Calculated properties

formula; space group; case; theory; remark; result
NbInAg2O5; P4mm; -; DFT-r2SCAN; doubtful: the gap is so narrow that the bands may be inverted; hole eff. mass (directional harmonic avg.) 2.830 mₑ
Sn2CaBaO6; P4/mmm; -; DFT-r2SCAN; doubtful; hole eff. mass (directional harmonic avg.) 1.718 mₑ
K3Sb2Cl9; P321; -3% equibiaxial strain in (0001); DFT-r2SCAN; -; "hole eff. mass (directional harmonic avg.) 0.894 mₑ; strain energy 3.523 meV per atom; mean in-plane normal stress in the tension-positive convention -0.509 GPa"
cubic perovskite ZrSrO3; -; -; GLLB-SC; doubtful; hole eff. mass (directional harmonic avg.) 1.614 mₑ